First-principles data

Task: estimate the PET-OMAD-S (machine-learned potential) result for tetragonal Au2AlGaS4 (#82) (remark: without LO-TO splitting).
Answer: highest phonon wavenumber at q = 0 (without LO–TO splitting) 415 1/cm